compound	symmetry	system	theory	remark	defect concentration for a 10% reduction in lattice thermal conductivity at room temperature [cm⁻³]	defect concentration for a 50% reduction in lattice thermal conductivity at room temperature [cm⁻³]
4H-SiC	P6₃mc, no. 186	Pt interstitial, 4H polytype, neutral, averaged over directions	HSE06 (partly with r²SCAN force constants) + T-matrix and Boltzmann transport	the same calculation in r2SCAN missed its lab check; from a small supercell, whose images affect the defect strongly	8.1e+17	1.5e+19
InAs	-	In-site Mo, charge +1, 2 unpaired electrons, no free-carrier scattering	PBEsol (partly with r²SCAN force constants) + T-matrix and Boltzmann transport	the same calculation in r2SCAN missed its lab check on dopants that give free carriers; the defect's scattering is probably a little low; leaves out scattering by the defect's spin or reorientation; the host's gap nearly or wholly closes in this functional	2e+19	3.7e+20
cubic BP	-	B-site W, neutral, 1 unpaired electron	HSE06 (partly with r²SCAN force constants) + T-matrix and Boltzmann transport	the same calculation in r2SCAN missed its lab check; leaves out scattering by the defect's spin or reorientation; rough, as its electronic state depends on the k-points; the force constants are rough	8.7e+17	1.6e+19
alpha-Al₂O₃	R3̄c, no. 167	Al-site Pt, charge -3, Pt relaxed off the site, no free-carrier scattering, averaged over directions	r²SCAN + T-matrix and Boltzmann transport	this method missed its lab check on dopants that give free carriers; the defect's scattering is probably a little low; may not be converged in the phonon mesh	6.9e+18	1e+20
cubic diamond (C)	-	Mg interstitial, charge -2, no free-carrier scattering	PBEsol (partly with r²SCAN force constants) + T-matrix and Boltzmann transport	the same calculation in r2SCAN missed its lab check on dopants that give free carriers; from a small supercell, whose images affect the defect strongly	9.6e+17	1.2e+19